(1 1 0) MoPAs surface (Cmc2₁), 12.4 Å thick film by DFT (r2SCAN) => DOS within ~0.2 eV of E_F 0.463 states/eV per atom
Cs3KF4 (Pm-3m) by DFT (r2SCAN) => m_e* 0.46 m0